- In₂O₃ in the amorphous state, In atom (bonded to 6 O at 2.14 to 2.30 Å), defect-free quenched configuration #1: LAK on r2SCAN geometries (remark: such values missed their lab check, which had only other elements; a learned potential made the glass) ¹¹⁵In quadrupolar coupling constant C_Q -167 MHz
- indium(III) phosphide, H at an interstitial site, total magnetic moment 1 μB for q = 0 and 0 μB for q = -1, metastable configuration at q = 0: HISS (remark: one charge is never the lowest (negative U)) mass-weighted structural difference ΔQ = (Σ mi ΔR_i²)^½ between charge states 0 and -1 5.44 amu^½ Å, largest atomic displacement between the 0 and -1 charge states 0.41 Å
- (102) twin interface in monoclinic ZrO₂: DFT-PBEsol (remark: not checked against measurements) specific grain boundary energy 0.986 J/m^2
- cyclo[CH₂CH₂CH₂CH₂CH₂CH₂CHCH]* + * → cyclo[CH₂CH₂CH₂CHCH₂CH₂CHCH]* + H* over Cu(111): rev-vdW-DF2 breaking C-H bond distance at the TS 2.01 Å, modulus of the imaginary harmonic frequency of the transition structure on a rigid slab 492 cm-1, net QTAIM charge on the adsorbate in the transition state -0.20 e, zero-point vibrational energy correction to the forward reaction barrier -0.24 eV
- gas-phase dissociative ionization e⁻ + AcOEt → OAc⁺ (rearranged) + C2H5 + 2 e⁻, parent molecule: ethyl acetate: PBE0-D3(BJ)//ωB97X-D3(BJ) 0 K thermochemical threshold energy 11.43 eV
- ZnInGaO4 [R3m], Nb on Zn's site: DD-RSH-CAM (remark: this charge state isn't settled) distance between Nb and its nearest neighbor O in the +3 charge state 1.85 Å, Nb off-site displacement, q = +3 0.02 Å, distance between Nb and its nearest neighbor O in the +2 charge state 1.88 Å, Nb off-site displacement, q = +2 0.13 Å
- reaction Si(OH)₃-SiH₃ + F⁻ (Si-Si cleavage, aqueous, Si cluster model), no further explicit waters, etchant at 1 mol/L, associative path: LC-ωPBE-D3(BJ)/SMD//B3LYP-D4 (remark: this method missed its lab check; with so few waters the separated reactants lie too high, so the etchant seems too reactive) Gibbs free energy of the reactant complex relative to the separated reactants at 25 °C -38.9 kJ/mol, relative Gibbs energy of TS1 (Si-F formation, 25 °C, separated reactants taken as zero) -15.6 kJ/mol, free energy of intermediate 1 (adduct) at 25 °C with respect to the separated reactants -40.2 kJ/mol, Gibbs free energy ΔG at 25 °C of the second transition state, in which the Si–Si bond breaks, referenced to infinitely separated reactants -16.9 kJ/mol, Gibbs energy of the 2nd intermediate with respect to the infinitely separated reactants at 25 °C (bond ruptured, new group attached to the centre) -28.5 kJ/mol, ΔG(separated reactants → H-transfer TS3) at 25 °C -30.9 kJ/mol
- Ca-substituted perovskite SrTiO₃ (4 Ca on Sr sites per 8 formula units), one quasi-random cell, (001) film clamped to the lattice of SrVO3, space group Pm: DFT-PBEsol (remark: not checked against measurements; for one orientation of the dopants) average in-plane stress (tensile positive) -3.3 GPa, misfit strain um (biaxial, um > 0 for tension) -1.36 %
- O vacancy near the amorphous Al₂O₃/amorphous SiO₂ interface, at a depth of 1.2 Å in amorphous Al₂O₃ from interface 1: DFT-r2SCAN (remark: one site in one model; a metastable level in HSE06; a nearby site is lower; a lower state of another sort isn't counted; includes a wider rearrangement of the stack; a lower structure may be missing; the same calculation in HSE06 missed its lab check) trap energy ET − EV for the +2/+1 transition, with respect to the a-Al₂O₃ valence band 3.00 eV
- w-Al₀.₇₅Sc₀.₂₅N with 6.25% Si and 2.08% compensating vacancies on the cation sublattice, (0001)-oriented film at 0% biaxial strain, single Al₃₂Sc₁₂Si₃N₄₈ special quasirandom structure: r2SCAN+rVV10 crystallographic density 3.349 g/cm^3, effective polar phonon frequency perpendicular to c 617 cm-1, effective polar phonon frequency along c 511 cm-1
- model of the native oxide film on cobalt, wurtzite CoO(0001) with bridging OH at a surface density of 5.7 nm⁻², reaction Ru(EtCp)2 → C14H17Ru* + H* (by C-H scission, and then H2O leaves to the gas; Ru(EtCp)2 = bis(ethylcyclopentadienyl)ruthenium) at a full inhibitor layer of aniline (bound by aniline + OH* → C6H6N* + H2O; 3.6 per nm²), less one molecule per cell,, supercell area 1.40 nm², p_gas = 10 Pa: transition-state theory on rev-vdW-DF2//r2SCAN+rVV10 (remark: not checked against measurements; an unconfirmed saddle; the reference layer relaxed to a lower form; this method nearly closes the oxide's gap; with estimated vibrations) Arrhenius activation energy at 250 °C, relative to the adsorbed state 1.93 eV, log k (base 10, k in s⁻¹) for the surface reaction from the adsorbed state at 250 °C -6.2, log10 of the reaction probability at 250 °C -17.6
- gas-phase dissociative ionization e⁻ + GaMe2(NH3) → GaMe2⁺ + NH3 + 2 e⁻: ωB97M-V//ωB97X-D3(BJ) (remark: not checked against measurements) 0 K thermochemical threshold energy 6.41 eV
- reaction Al(C2H5)(Cp)* → Al(Cp)* + C2H5* on Al/Ni-terminated NiAl(110): rev-vdW-DF2 (remark: this method missed its lab check) activation energy from the adsorbed reactant 0.29 eV
- Σ7 (321)[-111] symmetric tilt grain boundary in fcc Al, tension normal to the boundary at 0 K, lateral lattice fixed, 52-site bicrystal, minimum width 4.9 Å, boundary spacing 14 Å, 450 eV cutoff: DFT-PBEsol (remark: not checked against measurements; usually a few % past an instability) theoretical tensile strength (peak normal stress) 9.6 GPa
- platinum dialuminide [Fm3̄m], cubic fluorite phase, [100] tensile loading, zero lateral and shear stresses: DFT-r2SCAN (remark: past the first instability in r2SCAN) [010] lateral strain at a longitudinal tensile strain of 10% -3.7 %, [010] lateral strain at a longitudinal tensile strain of 12.5% -4.6 %, [010] lateral strain at a longitudinal tensile strain of 15% -5.5 %, [010] lateral strain at a longitudinal tensile strain of 17.5% -6.3 %, [010] lateral strain at a longitudinal tensile strain of 20% -7.0 %, [010] lateral strain at a longitudinal tensile strain of 22.5% -7.7 %
- fluorinated (110) face of rutile-phase SnO₂ carrying 4.7 terminal and 4.7 bridging fluorine atoms per square nanometer, after exchange of 3.1 oxygen atoms per square nanometer for 2 F apiece, in-plane supercell area: 1.29 nm2: HSE06//r2SCAN+rVV10 (remark: a rebuilt layer, which a real surface needn't reach; sensitive to the slab's thickness) vacuum level shift relative to the unmodified surface, referenced to the electrostatic potential deep in the slab 0.83 eV
- tungstenite (tungsten disulphide) [P6₃/mmc], Ti atom occupying a W lattice site: DFT-HSE06 (remark: less sure for a partly filled d or f shell; this method missed its lab check) (0/-) charge transition level above the VBM 0.24 eV, (0/-) charge transition level below the CBM 1.35 eV, (-/2-) charge transition level above the VBM 0.81 eV, (-/2-) charge transition level below the CBM 0.78 eV
- polar orthorhombic hafnium dioxide [Pca2₁], As at an interstitial site, atoms exchanged with reservoirs of the pure elements: r2SCAN with HSE06 band edges (remark: a lower state may be missing; not converged with the cell's size; not checked against measurements) midgap formation energy 7.22 eV, ground-state defect charge for EF − EV = Eg/2 3 e
- first transition state in the aqueous cleavage of the Si-C bond of Si(OH)2F-CH3 (a cluster model of a low-k organosilicate) by acid hydrolysis with H3O⁺, 3 further explicit waters, etchant at 1 mol/L, associative path; at this point: Si-O forms: ωB97M-V/SMD//B3LYP-D4 Wiberg bond index of the Si–C bond to the leaving group 0.81, partial charge on the central Si from IAO population analysis 1.86 e, intrinsic atomic orbital (IAO) charge of the departing carbon -0.93 e, WBI(Si–O, forming) 0.22
- In on As's site near the interface of Al2O3 on In-terminated InAs(001), 5.1 Å into the InAs from interface 1, the upper cation-terminated (001) face of InAs against Al2O3, at a site bonded to 4 In: DFT-HSE06 (remark: one site in one model) integrated spin density in charge state -2 0.00 μ_B, minimum bond length at the In atom (In–In bond), charge state -2 2.674 Å, IAO atomic charge of In for the defect in charge state -2 -0.38 e
- tantalum mononitride [P6̄m2], Cu atom occupying a Ta lattice site, Δμi ≤ 0 and vacancy E_f ≥ 0 as the only bounds on the rich limits, no limits from other compounds: PBEsol on r2SCAN geometries (remark: not checked against measurements) dissolution energy of Cu from bulk Cu (Ta-rich) 4.01 eV, dissolution energy of Cu from bulk Cu (N-rich) 1.35 eV
- OH-terminated amorphous Al₂O₃ (7.2 OH nm⁻²), reaction [C5HF6O2]* + Mo(CO)6 → [C5HF6O2]Mo(CO)5* + CO at a full inhibitor layer of hexafluoroacetylacetone (enol) (bound by Hhfac + OH* → C5HO2F6* + H2O; 2.7 per nm²), less one molecule per cell,, supercell area 1.11 nm², p_gas = 10 Pa: transition-state theory on ωB97M-V//r2SCAN+rVV10 (remark: not checked against measurements; one patch of a glass that a learned potential made; the slab has a lower form; with estimated vibrations) Arrhenius activation energy at 250 °C, relative to the adsorbed state 1.63 eV, log k (base 10, k in s⁻¹) for the surface reaction from the adsorbed state at 250 °C -3.5, log10(k_−1/s⁻¹) for the reverse step at 250 °C 12.1, log10 of the reaction probability at 250 °C -15.3
- polar orthorhombic (space group No. 29, Pca2_1) HfO₂ containing W on 12.5% of cation sites and compensating cation-site vacancies on 6.25% of cation sites, cell and ions relaxed to zero stress, single Hf₂₆W₄O₆₄ SQS cell, single-domain state, 1 along the long axis, 3 along P measured from the fluorite phase: DFT (LDA) (remark: not checked against measurements; uncertain, as one strain is very soft) piezo coefficient d33 -2.3 pm/V, piezo coefficient d31 -7.2 pm/V, piezo coefficient d32 -4.4 pm/V, piezo coefficient d15 -4.9 pm/V, piezo coefficient d24 8.8 pm/V
- bare TiN(100), Al atom (bonded to 3 C, and to N of the surface) of intact adsorbed AlEt3, coverage 0.86 per nm²: r2SCAN ΔSCF on r2SCAN+rVV10 geometries (remark: not checked against measurements; the hole is probably overscreened in this small cell) core-level Al 2p3/2 binding-energy shift (relative to Al bonded to 3 C in gaseous AlEt3, after adding the adsorbate-free surface's work function) -2.77 eV, final-state (screening) part of the Al 2p3/2 shift (relative to Al bonded to 3 C in gaseous AlEt3, after adding the adsorbate-free surface's work function) -2.25 eV
- β-trisilicon tetranitride [P6₃/m], Al atom occupying a Si lattice site adjacent to O at an interstitial site, charge +1, spin 1, about C1 symmetry, nucleus: N with 2 Si at 1.73 to 1.75 Å and 1 Al at 1.83 Å, 3.0 Å from the atom with the most spin: PBEsol on HSE06 geometries (remark: the sign means little, as η is near 1) quadrupolar coupling constant CQ for nitrogen-14 0.91 MHz
- W2CoB2 [Immm], (011) top surface, current in that plane and perpendicular to [100], single crystal with fully diffuse surfaces: r2SCAN + a Boltzmann size-effect model (remark: not checked against measurements; its bulk resistivity comes from a calculation that missed its lab check) line resistivity at 295 K (5 nm CD, aspect ratio 1) 47.6 micro-ohm cm, line resistivity at 295 K (10 nm CD, aspect ratio 1) 34.3 micro-ohm cm, line resistivity at 295 K (20 nm CD, aspect ratio 1) 27.6 micro-ohm cm
- rutile TiO2, (110) film at 0% biaxial strain, space group P42/mnm: G0W0@PBEsol on r2SCAN+rVV10 geometries (remark: not checked against measurements) calculated VBM–CBM gap 3.56 eV
- freestanding Hf₀.₅Zr₀.₅O₂ membrane with (001) faces and 6 cation layers, derived from the polar oIII polymorph (Pca2_1), 1×2 slab, polar along c, layer-by-layer Hf/Zr ordering, each 53 Å² cell carrying 3 added F⁻ on its positive face and 3 F in place of O on its negative face: r2SCAN on r2SCAN+rVV10 geometries (remark: not checked against measurements; includes the effect of the field from its faces' net charge; it may have no barrier to the lower form; only metastable) excess energy normalised to surface area, averaged over both sides, taking the crystal and free HF and H₂O at 0 K as zero 0.453 J/m^2, ΔE vs. bulk m-phase (P21/c) and free HF and H₂O at 0 K 180.1 meV per cation
- amorphous In-Ga-Zn oxide (In:Ga:Zn = 1:4:1), O atom (neighbours Ga at 1.82 Å (which has 4 O), Ga at 1.88 Å (4 O), Zn at 1.99 Å (4 O); H at 2.27 Å; 2.27 Å from the defect) at interstitial H (charge -1; as H on metal; nearest metals Ga at 1.6 Å, Ga at 1.7 Å, Ga at 2.9 Å, Ga at 3.1 Å and Ga at 3.2 Å): HSE06 on r2SCAN geometries (remark: such values missed their lab check; a learned potential made the glass; usually not the lowest form at this charge; the sign means little, as η is near 1) ¹⁷O C_Q -5.35 MHz, asymmetry parameter η of the electric field gradient tensor 0.98
- the reaction MoHOCl3* → MoOCl3* + H* on Mo(110): rev-vdW-DF2 (remark: this method puts whole depositions too far uphill) reaction energy E_rxn, non-interacting separate adsorbates -0.55 eV
- thermal ALD of Al3Sc on Al/Sc-terminated Al3Sc(111) from Sc(Me-amd)3, then AlH3(N(CH3)3), doses: 10 Pa for 2 s then 100 Pa for 10 s, with 5 s purges, Me-amd: N,N'-dimethylacetamidinate: a mean-field microkinetic model on rev-vdW-DF2 (worse than guessing on published processes) (remark: this model missed its lab check; the precursor already loosens a ligand as it lands; the model has no sink for the precursor's carbon, so any that stays limits growth; saturation is unsure, as dense layers rebuild the surface; the cycles deposit an excess of the co-reactant's metal, with solid AlN favoured; the co-reactant alone keeps depositing its own metal) net Al deposition per ALD cycle at 100 °C 210000 atoms/nm², net Sc deposition per ALD cycle at 100 °C 0.0063 atoms/nm²
- aqueous [Co(H2PO2)(H2O)5]⁺, octahedral, quartet, ligand bound by 1 O; ligand, in any protonation state: hypophosphite: ωB97M-V/SMD//B3LYP-D4 with no outer waters highest occupied MO energy -10.147 eV, orbital energy of the possibly diffuse LUMO 0.509 eV, implicit-solvent free energy of solvation -353.7 kJ/mol, dipole moment about the center of mass 9.97 D